{"formula": "five-coordinate site of FeF3(01-12)", "case": "reaction Fe* + 3 F* + 3 Sn(acac)2(g) → Fe vacancy + Fe(acac)3(g) + 3 SnF(acac)(g) at a top Fe atom (originally bonded to 5 F), surface area of 1.33 nm² per cell", "xc": "RPBE//r2SCAN+rVV10", "remark": "r2SCAN+rVV10 missed its lab check on which materials etch; another spin state is close in energy", "overall energy of reaction per atom etched [eV]": 0.68}
{"formula": "α-AlF3(01-12) at its sixfold-coordinated site", "case": "reaction Al* + 3 F* + 3 C2H6(g) → Al vacancy + Al(C2H5)3(g) + 3 HF(g) at a top Al atom (originally bonded to 6 F), surface area of 1.92 nm² per cell", "xc": "ωB97M-V//r2SCAN+rVV10", "remark": "r2SCAN+rVV10 missed its lab check on which materials etch", "overall energy of reaction per atom etched [eV]": 11.60}
{"formula": "ScF3(100) at its sixfold site", "case": "reaction Sc* + 3 F* + 2 NH3(g) → Sc vacancy + ScF3(NH3)2(g) at a top Sc atom (originally bonded to 6 F), 1.62 nm² cell", "xc": "HSE06-D3(BJ)//r2SCAN+rVV10", "remark": "not checked against measurements; includes a rearrangement of the surface; the vacancy's form may be peculiar to r2SCAN+rVV10", "overall energy of reaction per atom etched [eV]": 2.57}
{"formula": "CoF2(110)", "case": "reaction Co* + 2 F* + Al(CH3)3(g) → Co vacancy + CoF(CH3)(g) + AlF(CH3)2(g) at a top Co atom (originally bonded to 5 F), 1.25 nm² cell", "xc": "rev-vdW-DF2//r2SCAN+rVV10", "remark": "r2SCAN+rVV10 missed its lab check on which materials etch; its electronic state is in doubt", "overall energy of reaction per atom etched [eV]": 2.56}
{"formula": "fluorinated α-Al2O3 (0001) surface with an F coverage of 15.3 nm⁻²", "case": "reaction Al* + 3 F* + 2 CF3COOH(g) → Al vacancy + AlF(CF3COO)2(g) + 2 HF(g) at a top Al atom (originally bonded to 3 O and 3 F), surface area of 1.37 nm² per cell", "xc": "r2SCAN+rVV10", "remark": "this method missed its lab check on which materials etch", "overall energy of reaction per atom etched [eV]": 4.77}
{"formula": "ZrF4(s)", "sg": "C2/c", "case": "etch reaction ZrF4(s) + N2H4(g) → ZrF4(N2H4)(g)", "xc": "r2SCAN+rVV10", "overall energy of reaction per atom etched [eV]": 1.48}
{"formula": "MnCl2(s)", "sg": "R-3m", "case": "etch reaction MnCl2(s) + iPrOH(g) → MnCl(OiPr)(g) + HCl(g)", "xc": "rev-vdW-DF2//r2SCAN+rVV10", "remark": "only r2SCAN+rVV10 has a lab check's verdict", "overall energy of reaction per atom etched [eV]": 2.58}
{"formula": "GaF3(01-12) with one added GaF3 unit", "case": "reaction Ga* + 3 F* + 3 SiBr4(g) → GaBr3(g) + 3 SiFBr3(g) at the added Ga atom (originally bonded to 6 F), 2.01 nm² cell", "xc": "rev-vdW-DF2//r2SCAN+rVV10", "remark": "r2SCAN+rVV10 missed its lab check on which materials etch", "overall energy of reaction per atom etched [eV]": -0.81}
{"formula": "β-ZrF4(100) with one added ZrF4 unit", "case": "reaction Zr* + 4 F* + 4 Si(CH3)3(OCH3)(g) → Zr(OCH3)4(g) + 4 SiF(CH3)3(g) at the added Zr atom (originally bonded to 6 F), surface area of 1.54 nm² per cell", "xc": "RPBE//r2SCAN+rVV10", "remark": "r2SCAN+rVV10 missed its lab check on which materials etch", "overall energy of reaction per atom etched [eV]": -0.54}
{"formula": "Fe(110) with an adatom", "case": "reaction Fe* + 2 HCl(g) + 2 N2H4(g) → FeCl2(N2H4)2(g) + H2(g) at the added Fe atom (originally bonded to 4 Fe), surface area of 1.44 nm² per cell", "xc": "RPBE//r2SCAN+rVV10", "remark": "not checked against measurements", "overall energy of reaction per atom etched [eV]": -1.79}
{"formula": "CuCl(110) facet", "case": "reaction Cu* + Cl* + THF(g) → Cu vacancy + CuCl(THF)(g) at a top Cu atom (originally bonded to 3 Cl), surface area of 1.60 nm² per cell", "xc": "r2SCAN+rVV10", "remark": "not checked against measurements; the whole slab distorted, so it may not be the real surface", "overall energy of reaction per atom etched [eV]": 1.38}
{"formula": "fluorinated In2O3(111) surface of the bixbyite phase at a F coverage of 3.4 nm⁻²", "case": "reaction In* + 3 F* + 3 NH3(g) → In vacancy + In(NH2)3(g) + 3 HF(g) at a top In atom (originally bonded to 3 O and 3 F), surface area of 1.78 nm² per cell", "xc": "r2SCAN+rVV10", "remark": "this method missed its lab check on which materials etch", "overall energy of reaction per atom etched [eV]": 8.28}
{"formula": "amorphous HfOF2 model", "case": "reaction Hf* + 4 F* + 4 Zn(C2H5)2(g) → Hf vacancy + Hf(C2H5)4(g) + 4 ZnF(C2H5)(g) at a top Hf atom (originally bonded to 6 F), surface area of 1.39 nm² per cell", "xc": "rev-vdW-DF2//r2SCAN+rVV10", "remark": "r2SCAN+rVV10 missed its lab check on which materials etch; one site of one small amorphous model", "overall energy of reaction per atom etched [eV]": 7.08}
{"formula": "m-ZrO2(-111) fluorinated to 18.0 F per nm²", "case": "reaction Zr* + 4 F* + H(Me2amd)(g) → Zr vacancy + ZrF3(Me2amd)(g) + HF(g) (Me2amd = N,N'-dimethylacetamidinate) at a top Zr atom (originally bonded to 6 F; already out on the surface, 6.4 Å from its lattice site), with surface reconstruction, 1.33 nm² surface cell", "xc": "RPBE//r2SCAN+rVV10", "remark": "r2SCAN+rVV10 missed its lab check on which materials etch; the surface has many rebuilt forms, and lower ones may exist; the surface is metastable, as it has a lower form", "overall energy of reaction per atom etched [eV]": 1.46}
{"formula": "NiCl2(10-14) carrying one additional NiCl2 formula unit", "case": "reaction Ni* + 2 Cl* + 2 THF(g) → NiCl2(THF)2(g) at the added Ni atom (originally bonded to 4 Cl), surface area of 1.44 nm² per cell", "xc": "RPBE//r2SCAN+rVV10", "remark": "not checked against measurements; its electronic state is in doubt", "overall energy of reaction per atom etched [eV]": -0.30}
{"formula": "CuBr(110) facet", "case": "reaction Cu* + Br* + 2 pyridine(g) → Cu vacancy + CuBr(py)2(g) (py = pyridine) at a top Cu atom (originally bonded to 3 Br), surface area of 1.78 nm² per cell", "xc": "ωB97M-V//r2SCAN+rVV10", "remark": "not checked against measurements; the whole slab distorted, so it may not be the real surface", "overall energy of reaction per atom etched [eV]": 0.66}
{"formula": "bare rutile GeO2(110)", "case": "reaction Ge* + 4 Hacac(g) → Ge vacancy holding 4 H + Ge(acac)4(g) at a top Ge atom (originally bonded to 5 O), 1.43 nm² cell", "xc": "RPBE//r2SCAN+rVV10", "remark": "r2SCAN+rVV10 missed its lab check on which materials etch; sensitive to the slab's thickness", "overall energy of reaction per atom etched [eV]": 0.88}
{"formula": "SrF2(111)", "case": "reaction Sr* + 2 F* + PEt3(g) → Sr vacancy + SrF2(PEt3)(g) at a top Sr atom (originally bonded to 7 F), 1.29 nm² cell", "xc": "HSE06-D3(BJ)//r2SCAN+rVV10", "remark": "not checked against measurements", "overall energy of reaction per atom etched [eV]": 5.76}
{"formula": "ZnF2(101)", "case": "reaction Zn* + 2 F* + Sn(acac)2(g) → Zn vacancy + ZnF(acac)(g) + SnF(acac)(g) at a top Zn atom (originally bonded to 5 F), 1.32 nm² cell", "xc": "rev-vdW-DF2//r2SCAN+rVV10", "remark": "r2SCAN+rVV10 missed its lab check on which materials etch", "overall energy of reaction per atom etched [eV]": 2.35}
{"formula": "fluorinated rutile SnO2(110), with 9.3 F per nm²", "case": "reaction Sn* + 4 F* + 4 SiBr4(g) → Sn vacancy + SnBr4(g) + 4 SiFBr3(g) at a top Sn atom (originally bonded to 5 O and 1 F), 1.29 nm² cell", "xc": "HSE06-D3(BJ)//r2SCAN+rVV10", "remark": "r2SCAN+rVV10 missed its lab check on which materials etch; sensitive to the slab's thickness", "overall energy of reaction per atom etched [eV]": 1.50}
{"formula": "SnF4(s)", "sg": "I4/mmm", "case": "etch reaction SnF4(s) + en(g) → SnF4(en)(g) (en = ethylenediamine)", "xc": "RPBE//r2SCAN+rVV10", "remark": "only r2SCAN+rVV10 has a lab check's verdict", "overall energy of reaction per atom etched [eV]": -1.28}
{"formula": "CoO(s)", "sg": "Fm-3m", "case": "etch reaction CoO(s) + 2 Hacnac(g) → Co(acnac)2(g) + H2O(g) (acnac = 4-iminopent-2-en-2-olate)", "xc": "RPBE//r2SCAN+rVV10", "remark": "only r2SCAN+rVV10 has a lab check's verdict; another spin state is close in energy", "overall energy of reaction per atom etched [eV]": -0.91}
{"formula": "bulk LaCl3", "sg": "P63/m", "case": "etch reaction LaCl3(s) + CH3SH(g) → LaCl2(SCH3)(g) + HCl(g)", "xc": "r2SCAN+rVV10", "overall energy of reaction per atom etched [eV]": 4.35}
{"formula": "LaF3(s)", "sg": "P-3c1", "case": "etch reaction LaF3(s) + 3 CH3SH(g) → La(SCH3)3(g) + 3 HF(g)", "xc": "HSE06-D3(BJ)//r2SCAN+rVV10", "remark": "only r2SCAN+rVV10 has a lab check's verdict", "overall energy of reaction per atom etched [eV]": 6.83}